Simulation summary

| Crystal | System | Theory | Remark | Result |
|---|---|---|---|---|
| bare monoclinic HfO2(001) | O atom (bonded to H and C, and to Hf of the surface; donating an H bond to O) of intact adsorbed iPrOH, coverage 0.95 per nm² | r2SCAN ΔSCF on r2SCAN+rVV10 geometries | its lab check passed, but had no case like this; the surface is metastable, as it has a lower form; at best metastable, as a reacted form is lower; a bond of the surface opens | O 1s binding energy (referenced to the vacuum level of the adsorbate-free surface, calibrated to one measured line) 538.86 eV; O 1s relative binding energy (substrate line set to zero) 2.81 eV; initial-state component of the O 1s binding energy shift with respect to the substrate line 1.85 eV; O 1s final-state shift vs. the substrate line 0.96 eV |
| clean (1̄11)-oriented monoclinic ZrO₂ surface | surface O atom (bonded to 3 Zr, and to Si of the adsorbate; 0.6 Å below the adsorbate-free surface's top heavy atom) beside intact adsorbed SiH3(NiPr2), adsorbed at a surface density of 0.75 × 10¹⁴ per cm² | PBEsol ΔSCF on r2SCAN+rVV10 geometries | its lab check passed, but had no case like this | O 1s binding energy (referenced to the vacuum level of the adsorbate-free surface, calibrated to one measured line) 536.05 eV; O 1s relative binding energy (substrate line set to zero) 0.71 eV |
| pristine α-Al₂O₃(0001) | surface O atom (bonded to Al, and to W of the adsorbate; 0.8 Å above the adsorbate-free surface's top heavy atom) beside intact adsorbed WOCl4, adsorbed at a surface density of 0.73 × 10¹⁴ per cm² | r2SCAN ΔSCF on r2SCAN+rVV10 geometries | its lab check passed, but had no case like this; partly dissociated, with a bond stretched by over 18%; at best metastable, as a reacted form is lower; a bond of the surface opens; less sure, as electrons probably drifted into a level that the hole pulls down | O 1s binding energy (referenced to the vacuum level of the adsorbate-free surface, calibrated to one measured line) 537.00 eV; O 1s relative binding energy (substrate line set to zero) 1.66 eV; O 1s final-state shift vs. the substrate line -1.06 eV |
| amorphous ZrO₂ sandwiched between two Pt(111) electrodes | O atom (bonded to 3 Zr at 2.15 to 2.46 Å and 1 Pt at 2.16 Å; 2.2 Å into the amorphous ZrO2 from the electrode's outer plane) in a stack | r2SCAN ΔSCF | atoms' shifts narrowly missed their lab check; one small model of the interface; the oxide's binding energies are probably too high | O 1s core-electron binding energy (CEBE) from the Fermi level, with one-line calibration to experiment 529.51 eV |
| bare α-quartz SiO₂(0001), closed by siloxane bridges | O atom (bonded to C and Al, and to Si of the surface) of intact adsorbed AlMe2(OiPr), adsorbed at a surface density of 0.70 × 10¹⁴ per cm² | r2SCAN ΔSCF on r2SCAN+rVV10 geometries | its lab check passed, but had no case like this | O 1s binding energy (referenced to the vacuum level of the adsorbate-free surface, calibrated to one measured line) 537.95 eV; O 1s relative binding energy (substrate line set to zero) -0.36 eV; initial-state component of the O 1s binding energy shift with respect to the substrate line -0.14 eV; O 1s final-state shift vs. the substrate line -0.22 eV |
| bare (101̄0) facet of hexagonal wurtzite ZnO | surface O atom (bonded to 2 Zn, and to Al of the adsorbate; 0.1 Å above the adsorbate-free surface's top heavy atom) beside the adsorbed product of the step AlMe2* → AlMe* + Me* (earlier: AlMe3 monomer dissociates at its bond to Me), adsorbed at a surface density of 0.75 × 10¹⁴ per cm² | r2SCAN ΔSCF on r2SCAN+rVV10 geometries | its lab check passed, but had no case like this; the product may have lower forms | O 1s binding energy (referenced to the vacuum level of the adsorbate-free surface, calibrated to one measured line) 535.24 eV; O 1s relative binding energy (substrate line set to zero) -0.23 eV; initial-state component of the O 1s binding energy shift with respect to the substrate line -0.72 eV; O 1s final-state shift vs. the substrate line 0.49 eV |
| clean (111) surface of platinum | O atom (in CH2O; bonded to C, and to 2 Pt of the surface) of the adsorbed product of the step OMe* → H2C=O* + H* (earlier: OMe is adsorbed alone), adsorbed at a surface density of 0.94 × 10¹⁴ per cm² | r2SCAN ΔSCF on r2SCAN+rVV10 geometries | the program warned about the relaxation's electronic state; the product may have lower forms | O 1s BE (vs. E_F, one-point calibration to experiment) 530.24 eV |
| surface-hydroxylated anatase TiO₂(001) (4.7 OH_t/nm²) | surface O atom (bonded to H and 2 Ti; 1.1 Å below the adsorbate-free surface's top heavy atom) beside the adsorbed product of the step O-H* + TiCl4 → O-TiCl3* + HCl, adsorbed at a surface density of 0.78 × 10¹⁴ per cm² | PBEsol ΔSCF on r2SCAN+rVV10 geometries | its lab check passed, but had no case like this; the real surface's full reconstruction is left out; the product may have lower forms | O 1s binding energy (referenced to the vacuum level of the adsorbate-free surface, calibrated to one measured line) 536.89 eV; O 1s relative binding energy (substrate line set to zero) 1.20 eV |